Computed values

| crystal | symmetry | system | method | remark | C44 [GPa] | Poisson's ratio (Voigt–Reuss–Hill average) | polycrystalline longitudinal sound velocity [km s⁻¹] | aggregate shear-wave velocity V$_S$ [km s⁻¹] | Debye temperature from elastic wave velocities [K] |
|---|---|---|---|---|---|---|---|---|---|
| Mn$_2$FeGe | No. 123 | - | MACE-MPA-0 (machine-learned potential) | - | 113.4 | 0.268 | 5.082 | 2.862 | 411.6 |
| AgAlSiTe$_4$ | No. 82 | - | PET-OMAD-S (machine-learned potential) | - | 26.90 | 0.252 | 3.281 | 1.888 | 201.9 |
| MgZn3S4 | P-43m | - | HISS | - | 44.77 | 0.315 | 5.773 | 2.999 | 366.4 |
| PtAu$_4$Mg$_4$ | No. 139 | - | EAM (force field) | doubtful: it relaxed to a cell whose proportions differ from the given one's by over 8% | 37.83 | 0.398 | 3.222 | 1.324 | 169.4 |
| MgHg$_5$Se$_6$ | No. 146 | - | MACE-MPA-0 (machine-learned potential) | - | 11.57 | 0.353 | 2.876 | 1.371 | 147.2 |
| ZrFeC2 | P4/nmm | - | PET-OMat-S (machine-learned potential) | - | 73.10 | 0.298 | 7.440 | 3.993 | 612.1 |
| LaMg$_2$Si$_2$ | No. 164 | - | SevenNet-0 (machine-learned potential) | - | 32.00 | 0.301 | 5.035 | 2.684 | 306.3 |
| MgAl$_2$P$_2$ | No. 194 | in the unit cell of MgIn$_2$P$_2$ | r2SCAN | - | 16.61 | 0.225 | 5.913 | 3.524 | 409.7 |